Calculated properties

alpha-aluminium oxide, substitutional As on the O site, neutral, 1 unpaired electron, 1e20 defects/cm³ by HSE06 (partly with r²SCAN force constants) + T-matrix and Boltzmann transport (remark: the same calculation in r2SCAN missed its lab check; leaves out scattering by the defect's spin or reorientation) -> phonon thermal conductivity normal to the c-axis at 300 K 24.7 W/m-K, κph(300 K) along c 25.0 W/m-K
3C-SiC (space group F-43m), Cu on C's site, neutral, 3 unpaired electrons, 1e20 defects/cm³ by HSE06 (partly with r²SCAN force constants) + T-matrix and Boltzmann transport (remark: the same calculation in r2SCAN missed its lab check; leaves out scattering by the defect's spin or reorientation; may not be converged in the phonon mesh; from a small supercell, whose images affect the defect strongly) -> κL (300 K, defect mass perturbation only) 264 W/m-K, κ_lat at 300 K with the defect modeled as a pure force-constant perturbation 262 W/m-K
β-gallia (space group C2/m), substitutional vanadium on the Ga site, octahedral Ga site, charge +2, no free-carrier scattering, 1e20 defects/cm³, averaged over directions by HSE06 (partly with r²SCAN force constants) + T-matrix and Boltzmann transport (remark: the same calculation in r2SCAN missed its lab check on dopants that give free carriers; the defect's scattering is probably a little low; the change in the bonds probably reaches beyond the atoms calculated) -> κL (300 K, boundary MFP 20 nm) 4.83 W/m-K, κL (300 K, boundary MFP 100 nm) 7.22 W/m-K, κL (300 K, boundary MFP 1000 nm) 10.5 W/m-K
sphalerite zinc(II) selenide, substitutional H on the Se site, charge +1, H relaxed off the site, no free-carrier scattering by PBEsol (partly with r²SCAN force constants) + T-matrix and Boltzmann transport (remark: the same calculation in r2SCAN missed its lab check on dopants that give free carriers; the defect's scattering is probably a little low) -> phonon thermal conductivity at 300 K and a defect density of 1 × 10¹⁷ cm⁻³ 18.1 W/m-K, 300 K lattice thermal conductivity at a defect density of 1E18 cm-3 17.8 W/m-K, 300 K lattice thermal conductivity at a defect density of 1E19 cm-3 15.7 W/m-K, lattice thermal conductivity (LTC) with 1 × 10^20 defects/cm^3 at T = 300 K 9.22 W/m-K, phononic thermal conductivity at 300 K with 1 × 10²¹ defects per cubic centimetre 3.62 W/m-K
bixbyite indium sesquioxide (space group Ia-3), substitutional Bi on the In site, C2-symmetric In site, charge +2, no free-carrier scattering, 1e20 defects/cm³ by r²SCAN + T-matrix and Boltzmann transport (remark: this method missed its lab check on dopants that give free carriers; the defect's scattering is probably a little low) -> κ_lat at 300 K with the defect modeled as a pure force-constant perturbation 12.9 W/m-K